Calculated properties

YZrCu₄Si₄ in P4/mmm, Fe substituting for Cu (FeCu), 12.5% Fe by DFT-PBEsol (remark: doubtful) → net magnetic moment of the simulation cell (spin only) 1.509 μB
ScIn7N8 in C2/m, O substituting for N (site 1 of 4), 1 in 16 by DFT-PBEsol → substitutional energy -2.4 eV